Co<sub>2</sub>Sb<sub>5</sub>Te (No. 12) / r2SCAN / maximum local magnetic moment 0.68 Bohr magnetons / spontaneous magnetization 0.06 T / absolute spin polarisation at the Fermi level 85 % / E(lowest non-FM order) − E(FM) 18 meV per magnetic atom
CrTiO3F (Cc) / PBE / maximum local magnetic moment 2.29 Bohr magnetons / E(lowest non-FM order) − E(FM) -0.4 meV per magnetic atom